Simulation summary

Calculations on modified spinel O4SiZn2 (-1.5% biaxial strain in the (001) plane) with DFT-HSE06 yield a maximum distance from Si to its first-shell neighbors of 1.686 Å and a perpendicular strain ε⊥ along the (001) normal of 2.027 %.